triclinic C16H13Cl2P (P-1, triclinic) by r2SCAN+rVV10 → mean electron mass 3.50 m_e
K3Ce3ZrS8 (R-3m) by r2SCAN+rVV10 → energy above hull 24 meV/atom, cohesive energy 5.16 eV/atom, density 3.43 g/cm³